ωB97M-V with measured sublimation enthalpies gives the reaction Ir(acac)3(g) + 9/2 H2(g) → Ir(s) + 3 CH3CHCH2(g) + 3 CH2CO(g) + 3 H2O(g) (acac: acetylacetonate) (remark: this method missed its lab check) a ΔH_298K for the reaction of 2.46 eV.
CCSD(T) with measured sublimation enthalpies gives the reaction Rh(Me-amd)(CO)2(g) + 9/4 O2(g) → Rh(s) + 2 CO2(g) + 2 HCN(g) + 2 CO(g) + 3 H2(g) + 1/2 H2O(g) (Me-amd: N,N'-dimethylacetamidinate) a ΔH_298K for the reaction of -6.73 eV.
ωB97M-V with measured sublimation enthalpies gives the reaction Ru(C6H6)(tmm)(g) + 11/2 O2(g) → Ru(s) + C6H6(g) + 4 CO2(g) + 3 H2O(g) (tmm: trimethylenemethane) (remark: this method missed its lab check) a ΔH_298K for the reaction of -25.99 eV.
CCSD(T) with measured sublimation enthalpies gives conversion of one MoO2I2(g) with 2 SiH4(g) to Mo(s), releasing 2 SiO(g), 3 H2(g) and 2 HI(g) a ΔH_298K for the reaction of 1.99 eV.